DFT results

monoclinic Sn2H2Cl4 (P2_1/c, No. 14) / HSE06 (remark: doubtful) / effective mass of electrons: 1.44 m₀
orthorhombic SrNiGe2 (Cmcm, No. 63), +2.4% biaxial strain in the (010) plane / r2SCAN / d_max from Ge to its first coordination shell: 2.607 Å / strain along the (010) plane normal: -2.011 %
monoclinic Na2CoNiO4 (C2/m, No. 12) / PBEsol / formation energy: -1.3 eV per atom
tetragonal Ba5AgZn4 (P4/mmm, No. 123) / r2SCAN+SOC / formation energy: -0.2 eV per atom